Computed values

TaWSSe3 in P-3m1, neutral copper interstitial defect, 36-atom cell, from the pure elements by r2SCAN meta-GGA (remark: doubtful: it includes the strain energy of another functional's geometry) -> E_f 0.77 eV
W2TiMoSi4 in Pmm2, neutral missing silicon atom (next to 4 Mo, 6 Si and 2 W), 32-atom cell, from the pure elements by BEEF-vdW (remark: doubtful: it includes the strain energy of another functional's geometry) -> E_f 2.64 eV